[WC] Zr3Cu3PdSi2 (P-62m) (remark: doubtful: it includes the strain energy of another functional's geometry): Zr3Cu4Si2–Zr3Pd4Si2 mixing energy (P31m endmembers as reference) = 22.83 meV/atom